Calculated properties

Compound & Space group & Method & Specific energy as a cathode for Li [Wh/kg] \\
\hline
F7LiMn2 & C2/c, monoclinic & r2SCAN+U & 576 \\